With DFT-HSE06, we obtain for BiAl40N39 in Cm, no. 8 a calculated energy gap including spin-orbit interaction of 2.96 eV.